[r²SCAN] monolayer SnSe (SnS type), relaxed from a polar start (remark: not checked against measurements): lattice parameter in the armchair direction = 4.609 Å, lattice period along the zigzag axis = 4.158 Å, geometric thickness (between the outermost planes of atomic centers) = 2.92 Å, in-plane polar displacement of the cations along the armchair (AC) direction = 0.443 Å, 2D in-plane polarisation = 348 pC/m, metal-ion effective charge averaged over its polar off-centering = 4.7 e
[r²SCAN] SnS-structured SnS in the monolayer limit, ε_xx = ε_yy = -4%, geometry optimized from a polar structure (remark: not checked against measurements): lattice parameter in the armchair direction = 4.305 Å, lattice period along the zigzag axis = 3.789 Å, geometric thickness (between the outermost planes of atomic centers) = 3.08 Å, in-plane polar displacement of the cations along the armchair (AC) direction = 0.394 Å, 2D in-plane polarisation = 354 pC/m, metal-ion effective charge averaged over its polar off-centering = 4.6 e
[GGA-PBEsol] monolayer GeS (SnS type), ε_xx = ε_yy = -4%, geometry optimized from a polar structure (remark: not checked against measurements): lattice parameter in the armchair direction = 3.870 Å, lattice period along the zigzag axis = 3.587 Å, geometric thickness (between the outermost planes of atomic centers) = 2.42 Å, in-plane polar displacement of the cations along the armchair (AC) direction = 0.230 Å, 2D in-plane polarisation = 327 pC/m, metal-ion effective charge averaged over its polar off-centering = 6.2 e
[r²SCAN] monolayer SnTe (SnS type), +4% zigzag strain, transverse lattice parameter fixed, optimized from a polar starting geometry (remark: not checked against measurements): lattice parameter in the armchair direction = 4.689 Å, lattice period along the zigzag axis = 4.685 Å, geometric thickness (between the outermost planes of atomic centers) = 2.95 Å, in-plane polar displacement of the cations along the armchair (AC) direction = 0.341 Å, 2D in-plane polarisation = 264 pC/m, metal-ion effective charge averaged over its polar off-centering = 5.3 e
[r2SCAN+rVV10] monolayer GeSe (SnS type), ε_xx = ε_yy = -2%, geometry optimized from a polar structure (remark: not checked against measurements): lattice parameter in the armchair direction = 4.523 Å, lattice period along the zigzag axis = 3.697 Å, geometric thickness (between the outermost planes of atomic centers) = 2.58 Å, in-plane polar displacement of the cations along the armchair (AC) direction = 0.518 Å, σ_armchair (2D, tension positive) = -0.88 N/m, stress along the zig-zag direction (2D, positive for tension) = -1.57 N/m